Within transition-state theory on rev-vdW-DF2//r²SCAN+rVV10, the reaction O-H* + RuCpEt(CO)2 → O-RuEt(CO)2* + CpH (RuCpEt(CO)2 = dicarbonyl(cyclopentadienyl)(ethyl)ruthenium) at a full inhibitor layer of (dimethylamino)trimethylsilane (bound by SiMe3(NMe2) + H* → SiC3H9* + C2H7N; 2.8 per nm²), less one molecule per cell, on amorphous SiO2 surface with an OH density of 4.1 nm⁻² (1.45 nm² cell, gas at 10 Pa) (remark: not checked against measurements; one patch of a glass that a learned potential made; the slab has a lower form; with estimated vibrations) is found to have a log10 of the net turnover frequency in s⁻¹ at 150 °C, neglecting competing reactions of -16.3, a log10 of the net turnover frequency in s⁻¹ at 250 °C, neglecting competing reactions of -13.1 and a log10 of the net turnover frequency in s⁻¹ at 350 °C, neglecting competing reactions of -11.1.